ωB97M(2)//PBE0-D3(BJ) predicts that the gas-phase reaction Fe(iPr-amd)2 + NH3 → Fe(NH2)(iPr-amd) + HiPr-amd (iPr-amd: N,N'-diisopropylacetamidinato) (remark: not checked against measurements) has a heat of reaction at 298 K (ΔH, negative if exothermic) of 93.1 kJ/mol.
harmonic transition-state theory on r²SCAN+rVV10//rev-vdW-DF2 predicts that the Al(CH3)2* fragmentation step giving Al(CH3)* + CH3* on an Rh(211) slab (remark: the same calculation in rev-vdW-DF2 missed its lab check on barriers; the slab's lower magnetic state isn't used) has a log10 of the rate constant of the forward reaction in s⁻¹ at 200 °C of 12.3, a log10 of the rate constant of the forward reaction in s⁻¹ at 300 °C of 12.4, a log10 of the rate constant of the forward reaction in s⁻¹ at 400 °C of 12.5 and a log10 of the site-normalized backward rate constant in s⁻¹ at unit coverages, 300 °C of 5.6.
scalar-relativistic ωB97M-V gives an isolated neutral Co–Hf atom pair (lowest-lying state found, central collision (b = 0), energy in the centre-of-mass frame) (remark: not checked against measurements; lacks spin-orbit coupling, which matters here) a distance of closest approach at 1 eV of 1.661 Å, a distance of closest approach at 3 eV of 1.577 Å, a distance of closest approach at 10 eV of 1.428 Å, a distance of closest approach at 30 eV of 1.255 Å and a distance of closest approach at 100 eV of 1.039 Å.
r²SCAN gives an O vacancy close to the interface between Al2O3 and the cation-terminated (001) surface of In0.5Ga0.5As (2.0 Å into the amorphous Al2O3 from interface 1, the upper cation-terminated (001) face of In0.5Ga0.5As against Al2O3, total charge +1, reaction: H in the O vacancy → the vacancy + H on a nearby anion) (remark: one path at one site in one model; the reactants have a lower arrangement; not checked against measurements) a forward reaction barrier of 0.69 eV.
ωB97M-V//ωB97X-D3(BJ) gives the reaction MoBr(CO)3⁺(g) → Mo(CO)3⁺(g) + Br(g) (remark: not checked against measurements) an energy change on dissociation at 0 K of 2.72 eV.
r²SCAN+rVV10 gives the etch step *MgF + HF(g) → *MgF-F + H (on 1 O) (HF splitting its H-F bond; once the site has reacted with 1 HF) on bare MgO(100) (1.41 nm² cell) (remark: not checked against measurements) an E_ads = E(surface + reactant) − E(surface) − E(reactant) of -1.33 eV.
r²SCAN+rVV10 gives one H2 molecule in amorphous SiOCN with 11 at.% H (Si40O40N18C10H14 model) (transition state at the bottleneck of one cell, ring of 9 Si, 6 N and 3 O atoms, centered 1.67 Å from the nearest atom of the unperturbed glass, shortest contact H–H 1.83 Å) (remark: the glass is a bond-switching model) a highest harmonic vibrational wavenumber of the guest in the rigid glass of 4290 1/cm, a 2nd highest harmonic frequency from the guest-only partial Hessian of 660 1/cm, a 3rd highest harmonic frequency from the guest-only partial Hessian of 630 1/cm, a 4th highest harmonic frequency of the guest (host atoms fixed) of 500 1/cm and a 5th highest harmonic frequency of the guest (host atoms fixed) of 430 1/cm.
ωB97M-V/C-PCM//B3LYP-D4 with no outer waters gives the reaction [CoCl(H2O)5]⁺ + Cl⁻ ⇌ [CoCl2(H2O)4] + H2O in aqueous solution (remark: the same calculation in ωB97M-V/SMD missed its lab check) a lg K for complex formation at 25 °C of 5.4.
rev-vdW-DF2 gives CH3CH(CH3)N* → CH3C(CH3)N* + H* on Al/Ni-terminated NiAl(110) (remark: this method missed its lab check) a reaction barrier measured from the adsorbed reactant of 0.84 eV.
transition-state theory on optB88-vdW//r²SCAN+rVV10 gives tetrakis(dimethylamido)hafnium adsorbed on a full inhibitor layer of trichloro(propyl)silane (bound by Si(nPr)Cl3 + H* → SiC3H7Cl2* + HCl; 2.5 per nm²), less one molecule per cell, on a-HfO2 with an OH site density of 6.7 sites/nm² (1.19 nm² periodic slab model) (remark: not checked against measurements; one patch of a glass that a learned potential made; with estimated vibrations) an activation energy of non-dissociative desorption at 250 °C (Arrhenius) of 1.16 eV, a log10(k_des/s⁻¹) for molecular desorption at 150 °C of 5.2, a log10(k_des/s⁻¹) for molecular desorption at 250 °C of 7.9 and a log10(k_des/s⁻¹) for molecular desorption at 350 °C of 9.7.
HSE06 predicts that an O vacancy near the interface of SiO2 on polar 4H-SiC surfaces (3.4 Å from interface 1 on the amorphous SiO2 side, Si-face (0001) 4H-SiC/SiO2 interface, bonded to 2 Si atoms) (remark: one site in one model; this method missed its lab check) has an effective U for charge state +1 of -0.56 eV.
PBEsol on rescaled r²SCAN geometries predicts that the W_Cu-C_i pair in cubic Cu (#225) (separated by 1.90 Å, 4 host atoms adjacent to both, 5 Cu around C, 108-site supercell) (remark: not checked against measurements) has an E_bind (> 0 attractive, < 0 repulsive) of 1.163 eV.